HSE06 predicts that Cu₃Be₃AlSiTe₈ (#81) has a theoretical energy band gap of 1.23 eV.
r²SCAN gives RuPd (#129) a theoretical energy band gap of 0.00 eV.
HSE06 predicts that ZnGa₂GeP₄ (#121) has a theoretical energy band gap of 2.09 eV.
HSE06 predicts that ZnSBr₂ (#160) has a theoretical energy band gap of 3.56 eV.